Calculated properties

When the gas-phase ion-pair formation e⁻ + CH2Br2 → CHBr2⁺ + H⁻ + e⁻ is calculated with CCSD(T)//ωB97X-D3(BJ) (remark: not checked against measurements), the thermochemical threshold at 0 K is 11.48 eV.

We ran CCSD(T)//ωB97X-D3(BJ) on the gas-phase dissociative ionization e⁻ + SiF(OMe)2 → Si(OMe)2⁺ + F + 2 e⁻ (remark: not checked against measurements) and found that its thermochemical threshold at 0 K is 13.11 eV.

We ran B2GP-PLYP-D3(BJ)//ωB97X-D3(BJ) on the gas-phase dissociative electron attachment e⁻ + SnCl4(NHMe2) → SnCl3(NHMe2) + Cl⁻ (remark: not checked against measurements) and found that its thermochemical threshold at 0 K is -0.20 eV.

We ran ωB97M-V//ωB97X-D3(BJ) on gas-phase negative ion formation via e⁻ + HfFCl$_2$ → HfFCl⁻ + Cl (remark: not checked against measurements) and found that its thermochemical threshold at 0 K is 3.98 eV.